{"formula": "dissociation of adsorbed AlH3(N(CH3)3) into adsorbed AlH3 and adsorbed N(CH3)3 on Ru(0001) with 9.8 O nm⁻² preadsorbed", "case": "surface cell area 1.02 nm²", "xc": "harmonic transition-state theory on RPBE//rev-vdW-DF2", "remark": "the barrier may be too high, as the path starts above the reactants' lowest state; any barrier to entering the layer is left out; may be too fast, as any rise to the separated fragments isn't counted", "log10 of the reaction probability per collision from the gas (300 °C, if the layer doesn't block it)": -0.1}
{"formula": "reaction Mo(CH2CHCH2)Cp(CO)2* → Mo(cyclo[CCHCHCHCH])(CH2CHCH2)(CO)2* + H* on Mo(321) precovered with 6.6 CO per nm²", "case": "surface cell area 1.67 nm²", "xc": "harmonic transition-state theory on optB88-vdW//rev-vdW-DF2", "remark": "the same calculation in rev-vdW-DF2 missed its lab check on clean surfaces' barriers; the barrier may be far too high, as the path may not begin at the reactant's lowest pose; the barrier may be too low, as DFT didn't follow the whole path; any barrier to entering the layer is left out; may be too fast, as any rise to the separated fragments isn't counted", "log10 of the reaction probability per collision from the gas (300 °C, if the layer doesn't block it)": 0.0}